Q: What does ωB97X-D3(BJ) give for gaseous Pt(OH)(acac)⁻ (doublet, anion of: (acetylacetonato)(hydroxo)platinum)?
A: The shortest center-to-ligand Pt-O distance is 1.990 Å, the largest Pt–O separation between centre and ligand is 2.298 Å, the minimum bond angle θ(O–Pt–O) is 85 ° and the largest oxygen–platinum–oxygen bond angle is 169 °.